First-principles data

Sc2Hf3Ir3Cu2Sn2Sb3 (R3m) was studied in r2SCAN, where its ρ_calc equals 10.44 g/cc, its decomposition energy ΔE_d (compound minus competing phases) equals 8 meV per atom and its cohesion energy equals 5.56 eV per atom. Within r²SCAN+U, MnIn(PO4)2 (C2/m) is found to have a ρ_calc of 4.34 g/cc and a decomposition energy ΔE_d (compound minus competing phases) of 7 meV per atom. intermetallic MoBe₂ (#227) was studied in PBEsol, where its ρ_calc equals 6.18 g/cc, its decomposition energy ΔE_d (compound minus competing phases) equals -102 meV per atom and its DOS(E_F) equals 0.18 per eV per atom. In experiments on MoBe2 (P63/mmc), the density is 6.058 g/cm³ (X-ray density). intermetallic Ca₄Rh₃Cu₃Ga₂ (#166) was studied in r2SCAN, where its ρ_calc equals 6.20 g/cc, its cohesion energy equals 3.93 eV per atom and its DOS(E_F) equals 0.383 per eV per atom. Within r²SCAN+rVV10, La₃GaTe₂ (lanthanum gallium telluride) (#70) is found to have a ρ_calc of 6.19 g/cc, a decomposition energy ΔE_d (compound minus competing phases) of 33 meV per atom, a cohesion energy of 4.91 eV per atom and a DOS(E_F) of 0.35 per eV per atom. Lu₆Bi₉MgTe₂₄ (lutetium bismuth magnesium telluride) (#160) was studied in r²SCAN+rVV10, where its ρ_calc equals 7.35 g/cc, its decomposition energy ΔE_d (compound minus competing phases) equals 51 meV per atom, its cohesion energy equals 3.54 eV per atom and its DOS(E_F) equals 0.23 per eV per atom. Within r2SCAN, intermetallic NaMgTaIr (#129) is found to have a ρ_calc of 8.30 g/cc, a decomposition energy ΔE_d (compound minus competing phases) of 54 meV per atom, a cohesion energy of 4.80 eV per atom and a DOS(E_F) of 0.41 per eV per atom. monoclinic FeAsO4 (P21/c) was studied in r²SCAN+rVV10, where its ρ_calc equals 4.37 g/cc, its decomposition energy ΔE_d (compound minus competing phases) equals 21 meV per atom and its cohesion energy equals 4.73 eV per atom. When FeAsO4 (P21/c) is measured, the density is 4.32 g/cm³ (monoclinic, single crystal, specific gravity). Within r2SCAN, Be₄Si₄SbAs₇ (#1) is found to have a ρ_calc of 4.20 g/cc, a decomposition energy ΔE_d (compound minus competing phases) of 33 meV per atom and a cohesion energy of 3.75 eV per atom. Ti2IrSn (I4/mmm) was studied in PBEsol, where its ρ_calc equals 9.83 g/cc, its decomposition energy ΔE_d (compound minus competing phases) equals 75 meV per atom and its DOS(E_F) equals 0.76 per eV per atom. Within r2SCAN, CuAg3Au3Ga2 (P-62m) is found to have a ρ_calc of 12.61 g/cc, a decomposition energy ΔE_d (compound minus competing phases) of 49 meV per atom and a DOS(E_F) of 0.23 per eV per atom. Within r²SCAN+rVV10, Cs₂Hf₂O₅ (cesium hafnium oxide) (#12) is found to have a ρ_calc of 6.50 g/cc, a decomposition energy ΔE_d (compound minus competing phases) of 60 meV per atom and a cohesion energy of 6.31 eV per atom.